Relaxed structures from a DFT study of Ga on Al's site near the interface of Al2O3 on cation-terminated In0.5Ga0.5As(001)

They can include metastable forms and reference structures, such as a clean host or a free molecule. Learned potentials proposed many of the starting structures, and made any amorphous part.

A periodic cell (Al57As48Ga29H2In28O98), relaxed in r2SCAN:
262
Lattice="11.849 0 0 0 11.7451 0 0.4268 0.5867 31.418" pbc="T T T"
In 6.485 5.657 0.012
Ga 9.037 3.081 0.175
Ga 2.682 3.272 0.311
In 0.112 5.995 0.35
In 6.091 11.735 0.492
Ga 2.913 9.027 0.737
Ga 8.942 9.27 0.757
As 4.39 4.719 1.55
As 7.628 1.714 1.695
As 10.223 4.626 1.724
As 7.553 7.443 1.741
As 1.672 1.601 1.821
As 10.546 10.781 1.756
As 1.592 7.434 1.925
As 4.368 10.523 1.985
In 5.922 3.208 3.091
Ga 9.047 0.274 3.22
In 11.862 3.111 3.168
In 11.839 9.101 3.247
Ga 3.135 6.048 3.253
Ga 8.883 6.073 3.26
In 5.989 8.91 3.267
Ga 3.022 0.273 3.387
As 1.692 4.56 4.635
As 7.637 10.476 4.622
As 4.458 1.737 4.723
As 7.536 4.581 4.688
As 10.305 7.537 4.69
As 10.301 1.738 4.754
As 4.372 7.544 4.776
As 1.658 10.476 4.753
In 6.05 0.194 6.131
In 0.111 6.073 6.112
Ga 8.956 9.028 6.144
In 11.911 0.232 6.184
Ga 3.041 3.158 6.168
Ga 8.926 3.178 6.19
In 6.005 6.076 6.195
Ga 3.019 9.039 6.215
As 1.677 1.702 7.642
As 10.331 4.644 7.616
As 1.656 7.554 7.643
As 7.596 7.583 7.639
As 4.417 10.515 7.631
As 10.308 10.493 7.631
As 7.593 1.682 7.652
As 4.389 4.621 7.65
Ga 3.048 0.235 9.095
Ga 8.967 0.22 9.107
In 5.998 3.163 9.115
In 11.915 3.169 9.106
Ga 3.035 6.098 9.095
Ga 8.981 6.119 9.082
In 5.989 9.042 9.117
In 11.899 9.028 9.103
As 1.654 10.517 10.547
As 4.399 1.702 10.58
As 10.334 1.685 10.583
As 1.652 4.67 10.566
As 7.615 4.662 10.555
As 4.406 7.539 10.576
As 10.333 7.549 10.593
As 7.601 10.504 10.579
In 6.046 0.276 12.041
Ga 3.023 3.203 11.996
Ga 8.985 3.203 12.015
Ga 2.998 9.015 11.974
Ga 8.953 9.014 12.031
In 11.933 0.225 12.075
In 6.041 6.116 12.074
In 11.936 6.113 12.101
As 4.388 10.482 13.366
As 1.648 1.8 13.484
As 7.627 1.793 13.501
As 4.407 4.63 13.488
As 10.304 10.463 13.5
As 10.352 4.615 13.561
As 1.663 7.625 13.562
As 7.645 7.565 13.58
Ga 3.07 12.007 14.747
Ga 8.994 0.277 14.896
Ga 3.056 6.102 14.937
In 5.987 9.122 14.901
In 5.965 3.179 15.015
In 11.934 3.197 15.117
Ga 9.006 6.047 15.067
In 11.8 8.979 15.069
As 1.599 10.7 16.201
As 4.493 1.459 16.34
As 7.458 10.757 16.311
As 4.504 7.545 16.384
As 10.367 1.568 16.511
As 7.633 4.534 16.538
As 1.776 4.695 16.496
As 10.365 7.428 16.682
Ga 2.906 9.051 17.383
Ga 8.755 9.113 17.509
Ga 3.089 2.907 17.651
In 6.42 6.443 17.817
In 0.442 0.489 18.027
Ga 8.878 2.823 18.007
O 1.528 7.997 18.122
In 6.093 0.402 18.283
In 0.477 6.188 18.283
O 7.383 8.163 18.411
O 1.647 2.116 18.613
O 7.849 1.51 18.938
O 4.36 3.334 18.965
H 9.652 3.71 19.02
O 2.822 10.033 19.057
O 8.754 10.174 19.131
O 3.453 6.047 19.515
Al 1.361 8.99 19.548
O 4.352 0.717 19.604
O 5.738 10.255 19.676
O 0.778 4.636 19.752
Al 4.632 4.838 19.803
O 6.133 5.82 19.823
Al 7.232 9.307 19.773
O 11.511 9.346 19.807
O 11.676 11.773 19.958
Al 1.192 2.968 20.09
Al 10.205 10.657 20.125
Al 4.049 10.8 20.122
O 11.8 6.966 20.45
Al 4.402 2.247 20.605
Al 8.03 1.493 20.759
O 11.489 2.527 20.816
O 6.298 2.211 20.929
O 2.288 8.321 20.901
Al 3.162 6.837 20.996
O 9.594 0.514 21.111
O 2.639 2.961 21.119
Al 0.516 5.534 21.228
O 7.242 8.226 21.218
Al 11.032 8.349 21.315
O 4.803 4.041 21.4
Al 6.256 6.722 21.381
O 9.63 9.554 21.419
O 8.592 3.118 21.518
Al 11.447 0.868 21.615
O 3.2 10.64 21.753
Al 10.326 3.312 21.941
Al 6.734 3.699 21.941
O 7.376 11.94 21.94
O 2.171 5.688 21.971
O 4.613 6.987 22.001
O 4.331 1.179 22.195
O 11.019 4.93 22.22
O 1.261 0.962 22.372
O 6.987 5.456 22.398
Al 2.177 9.271 22.397
Al 3.121 4.129 22.459
O 9.944 7.408 22.493
Al 8.542 8.576 22.511
O 0.367 9.074 22.486
Al 6.01 1.083 22.642
Al 9 11.527 22.823
Al 2.868 12.103 22.833
O 10.878 11.476 23.018
O 11.038 2.366 23.263
O 6.545 2.698 23.392
Al 10.366 6.034 23.483
O 1.65 3.802 23.637
O 2.874 8.129 23.58
O 4.226 4.847 23.689
O 8.567 9.988 23.684
Al 1.073 2.104 23.785
Al 3.882 6.652 23.824
Al 11.836 10.257 23.764
O 7.668 7.708 23.87
O 8.873 1.194 23.98
O 1.823 10.423 23.971
Al 7.413 5.997 24.064
O 2.794 1.367 24.332
O 9.051 5.19 24.273
O 6.232 12.175 24.4
O 11.806 6.387 24.466
Al 7.357 1.778 24.635
Al 1.251 5.153 24.764
Al 10.352 1.717 24.913
O 5.281 6.872 24.87
Al 2.406 9.075 25.004
Al 8.189 8.968 25.115
O 12.121 1.489 25.238
Al 5.107 4.777 25.244
O 11.101 9.584 25.209
O 6.886 4.827 25.276
O 2.71 5.98 25.276
O 6.413 9.532 25.632
O 9.541 7.567 25.673
Al 11.472 7.805 25.713
O 10.286 3.384 25.81
Al 8.594 4.144 25.759
Al 3.667 1.607 25.862
O 4.632 3.143 25.928
Al 6.014 11.249 25.91
O 7.857 2.511 26.116
Al 5.359 8.166 26.145
O 1.31 8.352 26.147
O 3.737 8.979 26.068
O 9.815 0.522 26.301
O 1.081 4.408 26.37
O 4.525 11.957 26.48
O 8.785 9.78 26.651
Al 10.453 10.558 26.686
Al 0.758 1.116 26.859
O 4.661 5.402 26.944
Al 2.761 5.19 27.006
O 2.372 1.677 27.104
Al 11.474 3.696 27.122
Al 9.536 6.606 27.149
O 11.299 6.655 27.141
O 6.89 7.38 27.059
O 12.188 11.213 27.06
O 8.863 5.007 27.347
O 6.93 11.962 27.282
Al 8.448 1.184 27.372
Al 2.742 8.26 27.478
Al 4.922 3.695 27.717
O 11.541 2.1 27.901
O 4.595 7.79 27.949
Ga 7.967 8.692 27.884
O 2.172 6.583 27.981
Al 5.797 6.315 28.119
O 3.171 3.931 28.233
O 10.978 9.463 28.254
O 4.884 2.132 28.415
O 6.391 4.565 28.444
Al 0.529 6.214 28.434
Al 5.181 12.104 28.4
O 4.857 10.299 28.538
O 8.87 2.544 28.58
O 9.182 7.488 28.637
O 2.087 9.56 28.595
Al 0.525 10.478 28.64
O 11.807 4.561 28.712
Al 3.04 2.115 28.772
Al 8.092 4.121 28.773
O 9.18 11.895 28.839
Al 10.47 1.404 29.228
Al 5.444 8.797 29.341
O 7.194 9.51 29.275
O 3.443 12.177 29.293
Al 10.539 8.277 29.486
Al 3.345 10.455 29.575
O 6.123 7.072 29.725
Al 7.792 11.153 29.654
O 11.773 11.825 29.686
O 11.875 7.139 29.808
O 6.374 12.178 29.857
O 1.682 2.298 29.952
Al 0.527 3.579 30.087
O 8.328 4.694 30.468
O 10.82 2.71 30.577
O 4.252 9.139 30.62
H 4.088 3.301 30.655
O 10.325 8.857 31.047
O 1.465 4.72 31.117
O 2.224 10.635 31.072
In 1.121 0.633 31.332
O 8.139 10.995 31.384

A periodic cell (Al57As48Ga29H2In28O98, charge -1, net moment 1 μB), relaxed in r2SCAN:
262
Lattice="11.849 0 0 0 11.7451 0 0.4268 0.5867 31.418" pbc="T T T"
Ga 9.068 3.063 0.144
Ga 2.692 3.338 0.4
In 0.091 5.978 0.377
In 6.088 11.753 0.485
Ga 2.902 9.027 0.745
Ga 8.919 9.264 0.8
As 4.289 4.866 1.596
As 7.596 1.763 1.685
As 10.181 4.634 1.738
As 1.636 1.621 1.832
As 7.485 7.501 1.762
As 10.514 10.819 1.759
As 1.533 7.473 1.943
As 4.345 10.553 1.983
In 5.861 3.303 3.025
Ga 8.993 0.305 3.214
In 11.827 3.137 3.18
Ga 8.829 6.131 3.25
Ga 3.018 6.063 3.315
In 5.968 8.96 3.295
In 11.798 9.147 3.253
Ga 2.996 0.305 3.387
As 4.434 1.794 4.705
As 1.606 4.581 4.709
As 7.496 4.612 4.679
As 10.268 7.576 4.702
As 7.597 10.528 4.665
As 10.257 1.761 4.758
As 4.319 7.585 4.783
As 1.635 10.506 4.765
In 6.005 0.258 6.135
In 11.892 6.113 6.148
In 11.877 0.263 6.179
Ga 3.01 3.181 6.176
Ga 8.883 3.21 6.183
In 5.963 6.112 6.178
Ga 2.992 9.07 6.23
Ga 8.919 9.062 6.152
As 10.275 4.671 7.642
As 7.56 7.604 7.646
As 10.282 10.522 7.644
As 4.387 10.557 7.643
As 1.647 1.722 7.655
As 7.562 1.719 7.67
As 4.362 4.651 7.657
As 1.623 7.584 7.662
Ga 8.941 0.25 9.108
Ga 3.016 0.26 9.106
In 5.97 3.201 9.123
In 11.885 3.198 9.1
Ga 3.007 6.124 9.097
Ga 8.933 6.143 9.098
In 5.961 9.074 9.11
In 11.872 9.059 9.111
As 4.374 1.729 10.589
As 10.312 1.711 10.592
As 1.628 4.69 10.572
As 7.584 4.685 10.586
As 4.384 7.567 10.581
As 10.304 7.573 10.601
As 1.629 10.538 10.567
As 7.579 10.525 10.585
In 6.025 0.299 12.038
Ga 3 3.225 11.999
Ga 8.966 3.223 12.023
Ga 2.978 9.033 11.979
Ga 8.93 9.036 12.036
In 11.909 0.249 12.079
In 6.012 6.146 12.084
In 11.912 6.135 12.098
As 4.372 10.5 13.37
As 1.631 1.816 13.491
As 7.612 1.806 13.509
As 4.386 4.649 13.496
As 10.286 10.482 13.509
As 10.338 4.633 13.569
As 1.646 7.637 13.569
As 7.629 7.583 13.591
Ga 3.055 0.276 14.748
Ga 8.981 0.295 14.905
Ga 3.039 6.116 14.942
In 5.974 9.142 14.901
In 5.95 3.195 15.011
In 11.924 3.215 15.118
Ga 8.992 6.061 15.072
In 11.786 8.992 15.068
As 1.588 10.708 16.205
As 4.491 1.465 16.336
As 7.454 10.762 16.32
As 4.496 7.558 16.383
As 10.364 1.583 16.517
As 7.62 4.542 16.541
As 1.771 4.702 16.504
As 10.36 7.435 16.686
Ga 2.899 9.059 17.38
Ga 8.755 9.116 17.512
Ga 3.091 2.911 17.647
In 6.409 6.452 17.814
In 0.436 0.495 18.031
Ga 8.875 2.838 18.009
O 1.53 7.996 18.124
In 6.098 0.406 18.279
In 0.471 6.191 18.288
O 7.383 8.165 18.414
O 1.655 2.114 18.611
O 7.861 1.508 18.934
O 4.367 3.329 18.962
H 9.641 3.729 19.023
O 2.825 10.032 19.059
O 8.762 10.17 19.138
O 3.466 6.041 19.516
O 4.359 0.71 19.597
Al 1.371 8.986 19.552
O 5.742 10.247 19.683
O 0.793 4.631 19.752
Al 4.644 4.83 19.802
O 6.143 5.815 19.819
Al 7.239 9.304 19.779
O 11.519 9.337 19.811
O 11.69 11.763 19.964
Al 1.203 2.963 20.089
Al 10.217 10.651 20.13
Al 4.057 10.793 20.121
O 11.81 6.957 20.451
Al 4.412 2.238 20.601
Al 8.044 1.479 20.754
O 11.499 2.518 20.805
O 6.31 2.197 20.92
O 2.3 8.311 20.9
Al 3.177 6.829 20.998
O 9.607 0.503 21.11
O 2.652 2.952 21.116
Al 0.532 5.526 21.229
O 7.255 8.215 21.219
Al 11.043 8.341 21.318
O 4.816 4.028 21.397
Al 6.268 6.712 21.38
O 9.64 9.547 21.424
O 8.605 3.104 21.512
Al 11.458 0.865 21.626
O 3.215 10.625 21.753
Al 10.34 3.301 21.937
Al 6.747 3.682 21.936
O 7.387 11.918 21.924
O 2.186 5.677 21.97
O 4.627 6.977 22.002
O 4.344 1.163 22.183
O 11.036 4.917 22.217
O 1.281 0.947 22.366
O 7 5.439 22.386
Al 2.191 9.257 22.399
Al 3.136 4.118 22.459
O 9.958 7.395 22.488
Al 8.554 8.56 22.513
O 0.381 9.06 22.486
Al 6.023 1.063 22.631
Al 9.012 11.501 22.816
Al 2.885 12.087 22.832
O 10.891 11.454 23.015
O 11.056 2.332 23.24
O 6.56 2.675 23.381
Al 10.386 6.024 23.483
O 1.664 3.785 23.631
O 2.887 8.114 23.58
O 4.241 4.832 23.687
O 8.576 9.967 23.686
Al 1.098 2.085 23.783
Al 3.891 6.636 23.834
Al 11.851 10.241 23.769
O 7.682 7.683 23.864
O 8.886 1.17 23.964
O 1.84 10.41 23.969
Al 7.434 5.973 24.052
O 9.069 5.158 24.241
O 2.818 1.357 24.324
O 6.241 12.15 24.38
O 11.831 6.367 24.459
Al 7.369 1.75 24.626
Al 1.27 5.131 24.768
Al 10.372 1.68 24.901
O 5.292 6.854 24.873
Al 2.423 9.063 25.006
Al 8.199 8.941 25.119
O 12.142 1.445 25.219
Al 5.127 4.765 25.246
O 11.12 9.558 25.208
O 6.907 4.804 25.258
O 2.726 5.963 25.278
O 6.425 9.508 25.619
Al 8.626 4.113 25.726
O 9.57 7.532 25.65
Al 11.496 7.782 25.714
O 10.321 3.352 25.779
Al 3.69 1.591 25.861
O 4.658 3.125 25.919
Al 6.022 11.223 25.894
O 7.885 2.488 26.094
O 1.331 8.332 26.144
O 3.755 8.969 26.064
Al 5.372 8.146 26.154
O 9.835 12.224 26.276
O 1.104 4.378 26.364
O 4.534 11.928 26.464
O 8.803 9.74 26.651
Al 10.471 10.524 26.694
Al 0.78 1.088 26.848
O 4.683 5.382 26.947
Al 2.779 5.17 27.017
O 6.91 7.363 27.048
O 2.391 1.659 27.093
Al 11.491 3.673 27.117
Al 9.561 6.587 27.14
O 11.324 6.635 27.139
O 12.21 11.185 27.057
O 6.946 11.942 27.247
O 8.908 4.977 27.297
Al 8.474 1.134 27.35
Al 2.764 8.239 27.481
Al 4.953 3.674 27.715
O 11.562 2.071 27.877
O 4.607 7.768 27.937
Ga 7.976 8.669 27.899
O 2.181 6.563 27.985
Al 5.829 6.294 28.125
O 3.199 3.91 28.231
O 10.999 9.436 28.253
O 4.904 2.107 28.4
O 6.442 4.533 28.412
Al 5.199 12.077 28.398
O 8.924 2.488 28.52
Al 0.536 6.2 28.454
O 4.877 10.27 28.54
O 9.201 7.467 28.624
O 2.106 9.539 28.593
Al 0.545 10.455 28.643
Al 8.155 4.07 28.712
O 11.832 4.535 28.706
Al 3.059 2.095 28.769
O 9.199 11.848 28.822
Al 10.489 1.378 29.21
O 7.212 9.497 29.286
O 3.469 12.155 29.275
Al 5.457 8.767 29.361
Al 10.535 8.267 29.501
Al 3.36 10.438 29.578
O 6.139 7.06 29.717
Al 7.816 11.133 29.675
O 11.788 11.803 29.675
O 11.871 7.13 29.822
O 6.398 12.164 29.839
O 1.699 2.273 29.934
Al 0.551 3.557 30.091
O 8.521 4.637 30.335
O 10.859 2.66 30.572
O 4.252 9.131 30.629
H 4.068 3.326 30.731
O 10.282 8.872 31.044
O 1.453 4.716 31.125
O 2.226 10.638 31.061
In 1.112 0.635 31.336
In 6.978 6.139 31.412
O 8.144 11.017 31.403

A periodic cell (Al57As48Ga29H2In28O98), relaxed in r2SCAN:
262
Lattice="11.849 0 0 0 11.7451 0 0.4268 0.5867 31.418" pbc="T T T"
In 6.552 5.656 0.019
In 0.494 0.122 0.078
Ga 9.116 3.146 0.098
Ga 2.696 3.322 0.25
O 7.932 10.646 0.176
In 11.461 6.623 0.284
In 6.154 0.086 0.48
Ga 2.926 9.178 0.886
Ga 9.011 9.296 0.877
As 4.415 4.762 1.522
As 7.678 1.834 1.673
As 10.284 4.724 1.663
As 1.715 1.684 1.839
As 7.563 7.487 1.756
As 1.57 7.476 1.857
As 10.589 10.797 1.909
As 4.448 10.642 2.022
In 0.08 3.237 3.128
In 5.955 3.293 3.088
Ga 9.053 0.386 3.236
Ga 3.139 6.094 3.204
Ga 8.916 6.09 3.25
In 6.032 8.98 3.298
In 0.116 9.13 3.344
Ga 3.039 0.366 3.411
As 1.723 4.648 4.646
As 7.671 10.558 4.636
As 4.498 1.817 4.729
As 10.344 1.858 4.726
As 7.556 4.649 4.705
As 4.369 7.607 4.745
As 10.327 7.584 4.69
As 1.723 10.565 4.812
In 6.071 0.262 6.144
In 0.13 6.14 6.13
Ga 8.991 9.09 6.144
In 11.922 0.329 6.177
Ga 3.073 3.232 6.17
Ga 8.957 3.246 6.195
In 6.012 6.153 6.184
Ga 3.065 9.096 6.243
As 1.706 1.772 7.641
As 10.358 4.701 7.629
As 7.617 7.646 7.63
As 10.34 10.561 7.623
As 7.627 1.744 7.654
As 4.418 4.688 7.654
As 1.686 7.614 7.655
As 4.457 10.574 7.651
Ga 3.069 0.294 9.096
Ga 8.993 0.275 9.109
In 6.025 3.222 9.115
In 11.942 3.224 9.116
Ga 3.059 6.152 9.105
Ga 9 6.177 9.08
In 6.025 9.094 9.131
In 11.924 9.093 9.103
As 1.678 10.573 10.549
As 10.361 1.734 10.585
As 4.424 1.757 10.577
As 1.679 4.721 10.574
As 7.639 4.717 10.556
As 4.434 7.589 10.58
As 10.355 7.606 10.587
As 7.634 10.557 10.586
In 6.065 0.322 12.039
Ga 3.046 3.248 12.002
Ga 9.005 3.25 12.014
Ga 3.019 9.06 11.971
Ga 8.978 9.06 12.038
In 11.953 0.27 12.081
In 6.062 6.16 12.081
In 11.953 6.162 12.098
As 4.409 10.522 13.36
As 1.671 1.84 13.488
As 7.646 1.835 13.496
As 4.428 4.672 13.493
As 10.33 10.502 13.505
As 10.373 4.658 13.555
As 7.668 7.606 13.583
As 1.682 7.668 13.557
Ga 3.089 0.291 14.746
Ga 9.006 0.313 14.891
Ga 3.069 6.141 14.935
In 6 9.157 14.899
In 5.983 3.212 15.017
In 11.946 3.234 15.114
Ga 9.033 6.085 15.07
In 11.821 9.01 15.075
As 1.626 10.721 16.207
As 4.513 1.484 16.333
As 7.475 10.785 16.304
As 4.515 7.58 16.383
As 10.383 1.597 16.501
As 7.661 4.559 16.531
As 1.787 4.73 16.49
As 10.396 7.453 16.688
Ga 2.92 9.076 17.406
Ga 8.775 9.133 17.493
Ga 3.088 2.926 17.626
In 6.434 6.461 17.795
In 0.444 0.498 18.018
Ga 8.895 2.839 18.006
O 1.547 8.024 18.147
In 6.103 0.411 18.281
In 0.52 6.206 18.311
O 7.398 8.182 18.387
O 1.64 2.138 18.58
O 7.871 1.514 18.925
O 4.358 3.347 18.939
H 9.663 3.724 19.023
O 2.84 10.044 19.086
O 8.771 10.188 19.115
O 3.388 6.034 19.505
O 4.36 0.719 19.6
Al 1.384 9.009 19.584
O 5.755 10.269 19.671
O 0.755 4.635 19.764
Al 4.602 4.854 19.782
O 6.093 5.847 19.788
Al 7.249 9.316 19.756
O 11.532 9.351 19.826
O 11.693 11.776 19.951
Al 1.182 2.967 20.069
Al 10.222 10.656 20.12
Al 4.071 10.805 20.145
O 11.823 6.97 20.466
Al 4.408 2.263 20.574
Al 8.047 1.493 20.745
O 11.5 2.513 20.821
O 6.308 2.224 20.898
O 2.299 8.335 20.942
Al 3.128 6.826 20.991
O 9.611 0.506 21.11
O 2.632 2.94 21.086
Al 0.494 5.524 21.249
O 7.229 8.226 21.191
Al 11.043 8.353 21.329
O 4.783 4.041 21.371
Al 6.232 6.729 21.356
O 9.627 9.548 21.397
O 8.603 3.112 21.503
Al 11.465 0.854 21.627
O 3.232 10.63 21.799
Al 10.332 3.294 21.944
Al 6.745 3.707 21.911
O 7.382 11.945 21.918
O 2.159 5.672 21.992
O 4.583 6.937 21.979
O 4.341 1.215 22.173
O 10.994 4.919 22.232
O 1.287 0.933 22.387
Al 3.104 4.087 22.434
O 6.96 5.456 22.36
O 9.936 7.404 22.468
Al 8.534 8.566 22.485
O 0.376 9.061 22.514
Al 2.195 9.258 22.466
Al 6.022 1.104 22.61
Al 9.018 11.513 22.803
Al 2.912 12.117 22.819
O 10.901 11.45 23.019
O 11.048 2.333 23.256
O 6.556 2.711 23.361
Al 10.308 6.036 23.485
O 1.64 3.756 23.606
O 2.916 8.103 23.63
O 4.194 4.748 23.7
O 8.586 9.98 23.653
Al 1.078 2.068 23.793
Al 3.839 6.558 23.8
O 7.65 7.704 23.828
Al 11.843 10.231 23.808
O 8.875 1.18 23.954
Al 7.282 6.012 24.053
O 1.826 10.335 24.067
O 8.974 5.2 24.247
O 6.21 0.468 24.376
O 2.834 1.288 24.362
O 11.777 6.367 24.446
Al 7.367 1.789 24.604
Al 1.213 5.115 24.73
O 5.331 6.822 24.701
Al 10.348 1.7 24.907
Al 2.427 8.977 25.096
Al 8.216 8.959 25.082
O 12.127 1.462 25.238
Al 5.071 4.619 25.242
O 6.825 4.789 25.25
O 2.662 5.95 25.245
O 11.058 9.565 25.23
O 6.394 9.546 25.403
O 9.49 7.59 25.589
Al 8.562 4.158 25.716
Al 11.424 7.775 25.712
O 10.269 3.379 25.791
Al 3.729 1.444 25.89
Al 5.419 8.159 25.87
Al 6.116 11.233 25.853
O 4.666 3.005 25.97
O 7.862 2.53 26.07
O 1.268 8.318 26.219
O 3.754 8.741 26.214
O 9.795 0.528 26.284
O 1.072 4.303 26.31
O 4.603 11.782 26.536
O 8.642 9.775 26.646
Al 10.338 10.534 26.689
Al 0.775 1.055 26.844
O 4.557 5.346 26.896
Al 2.653 5.097 27.022
O 2.432 1.477 27.132
Al 11.453 3.676 27.097
O 11.165 6.564 27.059
Al 9.4 6.662 27.083
O 6.554 7.455 27.074
O 12.132 11.179 27.067
O 6.985 12.046 27.213
O 8.733 5.056 27.263
Al 8.489 1.289 27.377
Al 2.621 8.091 27.599
Al 4.891 3.64 27.745
O 11.59 2.078 27.877
O 1.944 6.445 27.978
Ga 7.621 8.899 28.016
Al 5.599 6.326 28.137
O 3.139 3.798 28.214
O 10.831 9.47 28.218
O 4.171 7.549 28.427
Al 5.45 12.046 28.375
O 4.949 2.059 28.467
O 8.811 2.678 28.543
O 6.279 4.613 28.492
Al 12.137 6.213 28.458
O 8.909 7.452 28.517
O 5.96 9.791 28.452
Al 12.236 10.414 28.626
Al 8.028 4.229 28.729
O 11.78 4.501 28.697
O 1.978 9.518 28.698
Al 3.12 1.933 28.767
O 9.277 12.066 28.833
Al 10.611 1.411 29.238
O 3.735 11.885 29.167
Al 5.186 8.565 29.444
Al 10.018 8.491 29.482
O 8.454 9.529 29.587
O 6.199 7.129 29.748
O 11.481 7.209 29.688
O 11.788 11.773 29.729
Al 3.036 10.462 29.784
Al 8.134 11.202 29.839
O 1.754 2.13 29.926
O 6.562 12.033 29.857
Al 0.675 3.541 30.026
O 8.345 4.762 30.442
O 10.923 2.683 30.574
O 4.18 9.363 30.615
H 4.163 3.258 30.7
O 1.524 4.657 31.073
O 10.49 8.829 31.199
O 2.148 10.774 31.269
